Computed values

α-cristobalite SiO$_2$(101) surface with 4.9 single silanol groups per nm², band of the O-H stretch of hydrogen-bonded OH bonded to Si (the lower in wavenumber of 2 such; one mode per cell) at the reacting site after the step O-H* + Hf(MeCp)2Me(OMe) → O-Hf(MeCp)2(OMe)* + CH4, cell area 1.6 nm² by rev-vdW-DF2 (remark: such values missed their lab check in r2SCAN+rVV10; the product may have lower forms) → harmonic frequency ω 3308 1/cm
monoclinic As2Se3 (P21/c), interstitial W by r2SCAN+rVV10 with HSE06 band edges (remark: a lower state may be missing) → E$_{ZPL}$ (electron capture, initial charge +1) 1.10 eV, relaxation energy for electron capture in charge state +1 0.14 eV, mean phonon energy E$_{ph}$ for capture of an electron by the +1 charge state 19 meV, lower bound to the Huang-Rhys S factor for electron capture at a centre in charge state +1 7.4, classical ΔE$_b$ for nonradiative electron capture at charge +1 1.65 eV, emission FWHM at 300 K for electron capture in charge state +1 0.21 eV
amorphous ternary oxide containing indium and zinc in a mole ratio of 2 to 1, In atom (neighbours O at 2.12, 2.14, 2.16 and 2.17 Å; nearest metal In at 3.04 Å; 4.9 Å from the defect) with the most spin in its sphere at an O vacancy holding one H (charge 0; as H on metal; the missing O was bonded to 4 In; nearest metals In at 2.0 Å, In at 2.2 Å, In at 2.2 Å, In at 2.7 Å and Zn at 3.6 Å) by r2SCAN (remark: not checked against measurements; a learned potential made the glass; it may ionize in a larger cell; this method's Ga and In couplings were 30 to 70% too small in two measured radicals; the isotropic part lacks core polarization; this form is never the stable one in HSE06) → ¹¹⁵In Fermi contact hyperfine coupling 2027 MHz, smallest-magnitude eigenvalue of the In-115 hyperfine matrix 1974 MHz, principal ¹¹⁵In hyperfine coupling constant of intermediate magnitude 1974 MHz, largest-magnitude principal value of the ¹¹⁵In hyperfine tensor 2134 MHz
reaction SiHBrI$_2$(g) → SiBrI$_2$(g) + H(g) by r2SCAN-D4//ωB97X-D3(BJ) (remark: not checked against measurements) → bond dissociation energy (BDE) at 0 K 3.37 eV